Computed values

1. Hg5Te3S2 (I4/mmm), on the lattice of In5Te3S2: PBEsol mean distance to the nearest neighbour 2.801 Å, mean distance from the Hg site to its first shell of neighbours 2.920 Å
2. SrSc₂TiO₆ (P4/mmm, No. 123), constrained to the SrAl₂TiO₆ lattice: r2SCAN mean distance to the nearest neighbour 1.969 Å, mean distance from the Sc site to its 6 nearest neighbours 1.858 Å
3. Mo₂GaC MAX phase, (0001) plane strained biaxially by +1.5%, remaining dimensions unchanged: PBEsol mean distance to the nearest neighbour 2.278 Å, shortest distance from Mo to its first shell of neighbours 2.114 Å, longest distance from Mo to its first shell of neighbours 2.114 Å
4. Sr₂MnCoO₆ (P4/mmm, No. 123), [100]–[001] shear strain: +1.8%: PBE mean distance to the nearest neighbour 2.063 Å, shortest distance from Co to its first shell of neighbours 1.902 Å, longest distance from Co to its first shell of neighbours 1.991 Å
5. Be₃MnAu₃Hg (R3, No. 146), (0001) plane strained biaxially by +3%, remaining dimensions unchanged: PBEsol mean distance to the nearest neighbour 2.468 Å, shortest distance from Be to its first shell of neighbours 2.388 Å, longest distance from Be to its first shell of neighbours 2.884 Å
6. GeSi₁₁ (C2, No. 5), [100]–[010] shear strain: +1.5%: r2SCAN mean distance to the nearest neighbour 2.352 Å, shortest distance from Ge to its first shell of neighbours 2.389 Å, longest distance from Ge to its first shell of neighbours 2.404 Å
7. Li2HOI (Pnma), +3.6% shear strain between [100] and [010]: PBE mean distance to the nearest neighbour 1.711 Å, shortest distance from H to its first shell of neighbours 0.981 Å, longest distance from H to its first shell of neighbours 0.981 Å
8. BAs, nanosheet: PBE mean distance to the nearest neighbour 1.958 Å, height between the outermost atoms 0.000 Å, lattice constant a 3.391 Å, mean distance from the As site to its 3 nearest neighbours 1.958 Å
9. orthorhombic NiGe, [100]–[010] shear strain: +4.5%: PBE mean distance to the nearest neighbour 2.354 Å, shortest distance from Ge to its first shell of neighbours 2.354 Å, longest distance from Ge to its first shell of neighbours 2.524 Å
10. 3R-InSe, ε = +1.6% along [112̄0], all other strain components zero: PBE+D3(BJ) mean distance to the nearest neighbour 2.665 Å, shortest distance from In to its first shell of neighbours 2.664 Å, longest distance from In to its first shell of neighbours 2.799 Å
11. NbMoN2 (P-3m1), +3% uniaxial strain along [0001], other dimensions held: PBE mean distance to the nearest neighbour 2.226 Å, shortest distance from Nb to its first shell of neighbours 2.256 Å, longest distance from Nb to its first shell of neighbours 2.256 Å
12. Au₇Pd₃Sn₂Bi₃ (P3m1, No. 156), constrained to the Au₇In₃Sn₂Bi₃ lattice: PBE mean distance to the nearest neighbour 2.841 Å, mean distance from the Pd site to its first shell of neighbours 2.932 Å
13. B₂NAs (R3m, No. 160), constrained to the B₂NP lattice: PBEsol mean distance to the nearest neighbour 1.661 Å, mean distance from the As site to its 4 nearest neighbours 1.909 Å
14. TiMoSi₂ (Pmn2₁, No. 31), [001]–[100] shear strain: +1.5%: PBEsol mean distance to the nearest neighbour 2.496 Å, shortest distance from Ti to its first shell of neighbours 2.536 Å, longest distance from Ti to its first shell of neighbours 2.661 Å
15. InSbSeTe2 (Imm2), +2.4% biaxial strain in the (001) plane, other dimensions held: PBEsol mean distance to the nearest neighbour 3.008 Å, shortest distance from In to its first shell of neighbours 2.984 Å, longest distance from In to its first shell of neighbours 3.239 Å
16. Co₃Zn₂O₈ (P6₃mc, No. 186), (0001) plane strained biaxially by +1%, remaining dimensions unchanged: r2SCAN mean distance to the nearest neighbour 1.882 Å, shortest distance from Co to its first shell of neighbours 1.824 Å, longest distance from Co to its first shell of neighbours 1.942 Å